Calculated properties

[r2SCAN] monoclinic Ge1 Ni2 Si1 [No. 11]: Ni 3d partial density of states at the Fermi level per eV per Ni atom = 0.28, Ge 4s partial density of states at the Fermi level per eV per Ge atom = 0.054, Ge 4p partial density of states at the Fermi level per eV per Ge atom = 0.19, Si 3p partial density of states at the Fermi level per eV per Si atom = 0.18
[r2SCAN] ZrCoGe [P4/nmm]: Zr 4d partial density of states at the Fermi level per eV per Zr atom = 0.45, Co 3d partial density of states at the Fermi level per eV per Co atom = 0.53, Ge 4s partial density of states at the Fermi level per eV per Ge atom = 0.011, Ge 4p partial density of states at the Fermi level per eV per Ge atom = 0.21
[r2SCAN] monoclinic Ru2 Sb3 Te1 [No. 6]: Ru 4d partial density of states at the Fermi level per eV per Ru atom = 0.30, Sb 5s partial density of states at the Fermi level per eV per Sb atom = 0.011, Sb 5p partial density of states at the Fermi level per eV per Sb atom = 0.11, Te 5s partial density of states at the Fermi level per eV per Te atom = 0.013, Te 5p partial density of states at the Fermi level per eV per Te atom = 0.14
[r2SCAN] tetragonal N1 Pt1 Ti1 V2 [No. 123]: Ti 3d partial density of states at the Fermi level per eV per Ti atom = 0.30, V 3d partial density of states at the Fermi level per eV per V atom = 0.58, Pt 5d partial density of states at the Fermi level per eV per Pt atom = 0.21, N 2p partial density of states at the Fermi level per eV per N atom = 0.021